Computed values

Formula  System  Method  Remark  Hf 4f binding energy shift relative to defect-free bulk in the initial-state approximation (single atom 2.4 Å from the defect centre) [eV]  Hf 4f binding energy shift relative to defect-free bulk in the initial-state approximation (single atom 2.6 Å from the defect centre) [eV]  Hf 4f binding energy shift relative to defect-free bulk in the initial-state approximation (single atom 2.8 Å from the defect centre) [eV]  Hf 4f binding energy shift relative to defect-free bulk in the initial-state approximation (single atom 2.9 Å from the defect centre) [eV]  Hf 4f binding energy shift relative to defect-free bulk in the initial-state approximation (single atom 3.0 Å from the defect centre) [eV]  Hf 4f binding energy shift relative to defect-free bulk in the initial-state approximation (single atom 3.3 Å from the defect centre) [eV]
m-HfO2  interstitial Li, charge state +1  DFT (r2SCAN)  such values missed their lab check, which had only other elements; the frozen core may make Hf's shifts 10 to 20% too large  0.20  0.27  0.20  0.28  0.26  0.19